Computed values

When the reaction O-[C3H9Si]* + LaCp3 → O-La(C5H5)2* + [C3H9Si]C5H5 (LaCp3 = tris(cyclopentadienyl)lanthanum) at a full inhibitor layer of (dimethylamino)trimethylsilane (bound by SiMe3(NMe2) + H* → SiC3H9* + C2H7N; 2.8 per nm²) on amorphous SiO2 with 4.1 OH per nm² (1.45 nm² cell, gas at 10 Pa) is calculated with transition-state theory on ωB97M-V//r2SCAN+rVV10 (remark: not checked against measurements; a higher saddle may lie on the way; from a constrained structure, not a true saddle; one patch of a glass that a learned potential made; the slab has a lower form; the true top may be higher; with estimated vibrations), the log10 of the rate constant from the adsorbed state in s⁻¹ at 250 °C is -10.6, the log10 of the rate constant of the reverse reaction in s⁻¹ at 250 °C is 3.9 and the log10 of the reactive uptake coefficient at 250 °C is -19.7.